Simulation summary

Calculations on an In atom (bonded to 5 O; 3.69 Å from the defect) at interstitial H (charge -1; as H on metal; nearest metals Ga at 1.6 Å, Zn at 2.0 Å, Ga at 2.8 Å, In at 3.0 Å and Ga at 3.3 Å) in InGaZnO4 in the amorphous phase with LAK on r²SCAN geometries (remark: such values missed their lab check, which had only other elements; a learned potential made the glass; usually not the lowest form at this charge; includes a lasting rearrangement of the glass) yield a quadrupole coupling C_Q of ¹¹⁵In of -162 MHz.